When GaAl2P2Sb (I-4m2) is calculated with GGA-PBEsol, the electron band mass is 0.35 m_0.

When CdHg2Zn3Se6 (P3m1) is calculated with r²SCAN (remark: doubtful: the gap is so narrow that the bands may be inverted), the electron band mass is 0.05 m_0.

We ran GGA-PBEsol on LuCu2GaS4 (I-4) and found that its electron band mass is 0.25 m_0.

When LiBa2AgP2 (P-6m2) is calculated with vdW-DF-cx, the electron band mass is 0.38 m_0.